Calculated properties

* fluorine substituting for oxygen in amorphous indium gallium zinc oxide (In:Ga:Zn = 3:2:1): DFT-r2SCAN (remark: a learned potential made the glass; not checked against measurements; some of the neutral vacancies are shallow in r2SCAN, and may ionise in a larger cell) standard deviation over sites of the Fermi level, counted upwards from the conduction band minimum, at which the ion takes two electrons and parts into a neutral O vacancy and a distant ion (charge +1) 0.15 eV